- tetragonal palladium antimonide Pd4Sb [I4/m]: r2SCAN meta-GGA Pd 4d PDOS at E_F (states/eV/Pd atom) 0.36, Sb 5s PDOS at E_F (states/eV/Sb atom) 0.14, Sb 5p PDOS at E_F (states/eV/Sb atom) 0.40
- orthorhombic Eu5B3O9Cl [C2221]: r2SCAN meta-GGA density of states effective mass for electrons 0.46 m0, effective conduction band density of states (300 K) 7.7e+18 cm⁻³, gap to the next-higher conduction band in the same spin channel 0.60 eV, energy offset to the CBM of the other spin channel 0.31 eV, hole density-of-states effective mass 34 m0, effective density of states at the valence band edge at room temperature 5e+21 cm⁻³